First-principles data

| formula | space group | method | result |
|---|---|---|---|
| C12H12BBrCdN8 | No. 85 | r2SCAN + spin-orbit coupling | valence spin splitting 0.00 meV; valence spin splitting coefficient α 0.00 eV Å; conduction spin splitting 0.00 meV; conduction spin splitting coefficient α 0.00 eV Å |
| Cs3KCr2O8 | No. 164 | r2SCAN meta-GGA | volume 20.3 Å³/atom |
| C11H13N5 | P-1 | r2SCAN+rVV10 | energy above hull 290 meV/atom; cohesive energy 4.73 eV/atom; density 1.32 g/cm³ |
| La3In5O12 | Ia-3d | r2SCAN meta-GGA | field gradient Vzz (La) 5.52 ×10²¹ V/m²; field gradient's asymmetry (La) 0.28; quadrupole coupling size (La) 27.5 MHz; highest NQR line (La) 5.85 MHz; field gradient Vzz (O) 5.72 ×10²¹ V/m²; field gradient's asymmetry (O) 0.71 |